Calculated properties

the aqueous oxidation of the Ge-Ge bond of Ge(GeH3)2(OH)-GeH3 (a cluster model of germanium) by H2O2 with HCl, 3 further explicit waters, etchant at 1 mol/L, its parts already together, one-step oxidation / ωB97M-V/C-PCM//B3LYP-D4 (remark: this method missed its lab check; ωB97M-V's barriers for Ge and SiGe are far above those from measured etch rates) / maximum Gibbs energy rise from the reactants or any minimum to a later transition state at 25 °C: 127.5 kJ/mol / log10 of the Eyring rate constant per bond (s⁻¹) at 25 °C and 1 M preassociated etchant: -9.5
HF2⁻-induced splitting of the Si–Si linkage in SiH2F-SiH3 (a molecular model of silicon) in water with NH4⁺ present, 3 further explicit waters, etchant at 1 mol/L, its parts already together, associative path / DLPNO-CCSD(T)/CBS//B3LYP-D4 plus ωB97M-V/SMD solvation (remark: this method missed its lab check) / maximum Gibbs energy rise from the reactants or any minimum to a later transition state at 25 °C: 81.5 kJ/mol / log10 of the Eyring rate constant per bond (s⁻¹) at 25 °C and 1 M preassociated etchant: -1.5
HF2⁻ attack on a Si(OSiH3)F2-OSiH3 cluster representing SiO2 with Si–O bond rupture in aqueous medium, no further explicit waters, etchant at 1 mol/L, an alternative to the lowest path found, associative path / PBE0-D3(BJ)/SMD//B3LYP-D4 (remark: this method missed its lab check; rough, as a constrained structure stands in for a saddle; with so few waters the barrier may be far off) / maximum Gibbs energy rise from the reactants or any minimum to a later transition state at 25 °C: 61.8 kJ/mol
breaking of the Si-N bond of the SiN_x model cluster Si(OH)3-NHSi(NH2)3 by the HF/H3O⁺ pair in water, 3 further explicit waters, etchant at 1 mol/L, its parts already together, an alternative to the lowest path found, associative path / ωB97M-V/SMD//B3LYP-D4 (remark: this method missed its lab check; ωB97M-V's Si-N barriers are far below those from measured etch rates) / maximum Gibbs energy rise from the reactants or any minimum to a later transition state at 25 °C: 49.0 kJ/mol
Ge-Ge bond oxidation by HO2⁻ in water (Ge cluster model Ge(OH)F2-GeH3), 3 further explicit waters, etchant at 1 mol/L, multistep oxidation / LC-ωPBE-D3(BJ)/SMD//B3LYP-D4 (remark: this method missed its lab check; B3LYP-D4 and ωB97M-V disagree, so the saddle may be misplaced; ωB97M-V's barriers for Ge and SiGe are far above those from measured etch rates) / overall free-energy barrier ΔG‡ (25 °C, largest climb from the reactants or any earlier minimum, even an off-pathway one): 130.1 kJ/mol / log10 of the Eyring rate constant per bond (s⁻¹) at 25 °C and 1 M etchant: -10.0
wet-etch step in which aqueous F⁻ breaks the Si-H bond on silicon (modeled as the cluster SiH(SiH3)2-H), 6 further explicit waters, etchant at 1 mol/L, an alternative to the lowest path found, direct path with no adduct / ωB97M-V/C-PCM//B3LYP-D4 (remark: this method missed its lab check) / maximum Gibbs energy rise from the reactants or any minimum to a later transition state at 25 °C: 127.2 kJ/mol
the aqueous cleavage of the Ti-O bond of Ti(OSiH3)2(OH)-OSiH3 (a cluster model of a silicate of Ti) by water, 3 further explicit waters, in pure water, hydrolysis / PBE0-D3(BJ)/SMD//B3LYP-D4 (remark: this method missed its lab check; the metal has fewer neighbors than in many solids, so may react far more easily than its film; the metal may hold too few waters; ωB97M-V's barriers on metals are below measured ones; forms with a further bridge, which can be much lower, were left out) / maximum Gibbs energy rise from the reactants or any minimum to a later transition state at 25 °C: 51.2 kJ/mol / log10 of the per-bond transition state theory rate in s⁻¹ at 25 °C in pure H2O: 3.8
wet-etch scission of the Si-N bond in the silicon-rich nitride cluster Si(SiH3)2(NH2)-NHSiH3 by OH⁻, 3 further explicit waters, etchant at 1 mol/L, associative path / ωB97M-V/C-PCM//B3LYP-D4 (remark: this method missed its lab check; ωB97M-V's Si-N barriers are far below those from measured etch rates) / maximum Gibbs energy rise from the reactants or any minimum to a later transition state at 25 °C: 48.3 kJ/mol / log10 of the Eyring rate constant per bond (s⁻¹) at 25 °C and 1 M etchant: 4.3
breaking of the Si–N bond by two molecules of aqueous HF in a Si(NHSiH3)(OH)2-NHSiH3 cluster representing silicon nitride, 3 further explicit waters, etchant at 1 mol/L, its parts already together, an alternative to the lowest path found, associative path / ωB97M-V/C-PCM//B3LYP-D4 (remark: this method missed its lab check; ωB97M-V's Si-N barriers are far below those from measured etch rates) / maximum Gibbs energy rise from the reactants or any minimum to a later transition state at 25 °C: 51.6 kJ/mol
the aqueous cleavage of the Mo-O bond of MoO2(OH)-OMoO2OH (a cluster model of MoO3) by F⁻, 4 further explicit waters, etchant at 1 mol/L, a path on which the metal first binds the new group / LC-ωPBE-D3(BJ)/SMD//B3LYP-D4 (remark: this method missed its lab check; the metal has fewer neighbors than in many solids, so may react far more easily than its film; the metal may hold too few waters; ωB97M-V's barriers on metals are below measured ones; forms with a further bridge, which can be much lower, were left out) / maximum Gibbs energy rise from the reactants or any minimum to a later transition state at 25 °C: 40.0 kJ/mol / log10 of the Eyring rate constant per bond (s⁻¹) at 25 °C and 1 M etchant: 5.8
the aqueous cleavage of the Si-Cl bond of Si(SiH3)3-Cl (a cluster model of silicon after a halogen's etch) by water, 4 further explicit waters, in pure water, associative path / PBE0-D3(BJ)/SMD//B3LYP-D4 (remark: this method missed its lab check) / maximum Gibbs energy rise from the reactants or any minimum to a later transition state at 25 °C: 33.7 kJ/mol / log10 of the per-bond transition state theory rate in s⁻¹ at 25 °C in pure H2O: 6.9
the aqueous cleavage of the Si-P bond of Si(OH)3-PH2 (a cluster model of phosphorus-doped silicon) by F⁻, 3 further explicit waters, etchant at 1 mol/L, associative path / LC-ωPBE-D3(BJ)/SMD//B3LYP-D4 (remark: this method missed its lab check) / maximum Gibbs energy rise from the reactants or any minimum to a later transition state at 25 °C: 48.2 kJ/mol / log10 of the Eyring rate constant per bond (s⁻¹) at 25 °C and 1 M etchant: 4.3
the aqueous cleavage of the Si-O bond of Si(CH2CH2CF3)(CH3)2-OSiH3 (a cluster model of a silylated oxide or low-k film) by HF, 3 further explicit waters, etchant at 1 mol/L, associative path / LC-ωPBE-D3(BJ)/SMD//B3LYP-D4 (remark: this method missed its lab check) / maximum Gibbs energy rise from the reactants or any minimum to a later transition state at 25 °C: 111.5 kJ/mol / log10 of the Eyring rate constant per bond (s⁻¹) at 25 °C and 1 M etchant: -6.7
aqueous-phase attack of the HF2⁻ ion that cleaves the Si–N bond of SiF3-N(SiH3)2 (a cluster representing silicon nitride), no further explicit waters, etchant at 1 mol/L, associative path / ωB97M-V/C-PCM//B3LYP-D4 (remark: this method missed its lab check; with so few waters the barrier may be far off; ωB97M-V's Si-N barriers are far below those from measured etch rates) / maximum Gibbs energy rise from the reactants or any minimum to a later transition state at 25 °C: 54.6 kJ/mol / log10 of the Eyring rate constant per bond (s⁻¹) at 25 °C and 1 M etchant: 3.2
the aqueous cleavage of the Si-Si bond of SiF3-SiH2OH (a cluster model of silicon) by OH⁻, 3 further explicit waters, etchant at 1 mol/L, associative path / LC-ωPBE-D3(BJ)/SMD//B3LYP-D4 (remark: this method missed its lab check) / maximum Gibbs energy rise from the reactants or any minimum to a later transition state at 25 °C: 112.6 kJ/mol / log10 of the Eyring rate constant per bond (s⁻¹) at 25 °C and 1 M etchant: -6.9
wet-chemical oxidation of the Ge–Ge bond in the germanium model GeH2(GeH3)-GeH3 with aqueous H2O2 as the oxidant, 1 further explicit water, etchant at 1 mol/L, one-step oxidation / r2SCAN-D4/SMD//B3LYP-D4 (remark: this method missed its lab check; another saddle is lower in this method; ωB97M-V's barriers for Ge and SiGe are far above those from measured etch rates) / maximum Gibbs energy rise from the reactants or any minimum to a later transition state at 25 °C: 154.2 kJ/mol / log10 of the Eyring rate constant per bond (s⁻¹) at 25 °C and 1 M etchant: -14.2